Simulation summary

DFT (PBEsol) predicts that Cu2CdSnTe4 (space group I-42m) (+3% uniaxial strain along [100]) has a strain energy of 2.825 meV per atom and a σ (uniaxial, tension positive) of 1.053 GPa.

SevenNet-l3i5 (machine-learned potential) gives Ag2CuPO4 (space group P1) (+0.8% [001] uniaxial strain) a strain energy of 0.099 meV per atom and a σ (uniaxial, tension positive) of 0.283 GPa.